First-principles data

We ran r2SCAN+rVV10 on the reaction N-H* + MoO2Cl2 → N-MoO2Cl* + HCl at a full inhibitor layer of 1,2-ethanedithiol (bound by ethanedithiol + NH2* → C2H5S2* + NH3; 3.4 per nm²), less one molecule per cell, on a-Si3N4 surface bearing 4.3 NH2 groups and 4.3 NH groups per nm² (1.16 nm² cell) (remark: an unconfirmed saddle; one patch of a glass that a learned potential made; the reference layer relaxed to a lower form; the slab has a lower form) and found that its d_short(Mo-N) of the reacting pairs at the TS is 2.06 Å, its larger reactive Mo-N separation at the transition state is 2.33 Å, its interatomic distance between the reacting nitrogen and hydrogen atoms at the transition state is 1.69 Å, its interatomic distance between the reacting molybdenum and chlorine atoms at the transition state is 3.82 Å and its interatomic distance between the reacting hydrogen and chlorine atoms at the transition state is 1.35 Å. We ran r2SCAN+rVV10 on the reaction Mo(NtBu)2(NMe2)2 → Mo(NtBu)(NMe2)2* + NtBu* (Mo(NtBu)2(NMe2)2 = bis(tert-butylimido)bis(dimethylamido)molybdenum) at a full inhibitor layer of bis(dimethylamino)dimethylsilane (bound by SiMe2(NMe2)2 → SiC6H17N2* + ½ H2; 2.0 per nm²), less one molecule per cell, on bare Mo(110) (1.54 nm² cell) (remark: an unconfirmed saddle; the inhibitors move aside, over an unknown barrier) and found that its d_short(Mo-N) of the reacting pairs at the TS is 2.23 Å, its larger reactive Mo-N separation at the transition state is 2.61 Å and its d(Mo–Mo) of the reacting atoms at the TS is 2.66 Å. When the reaction [C5H4N]* + Mo(CO)6 → [C5H4N]Mo(CO)5* + CO at a full inhibitor layer of pyridine (bound by pyridine → C5H4N* + ½ H2; 4.7 per nm²) on W(110) (clean surface) (1.48 nm² cell) is calculated with r2SCAN+rVV10, the interatomic distance between the reacting molybdenum and nitrogen atoms at the transition state is 2.89 Å and the interatomic distance between the reacting molybdenum and carbon atoms at the transition state is 2.83 Å. When the reaction [C6H7N]* + MoCl5 → [C6H7N]·MoCl5 at a full inhibitor layer of aniline (bound by aniline → C6H6N* + H*; 1.7 per nm²) on clean, unfunctionalized surface of amorphous HfO2 (1.19 nm² cell) is calculated with r2SCAN+rVV10 (remark: one patch of a glass that a learned potential made), the interatomic distance between the reacting molybdenum and nitrogen atoms at the transition state is 2.57 Å and the interatomic distance between the reacting nitrogen and hafnium atoms at the transition state is 2.69 Å.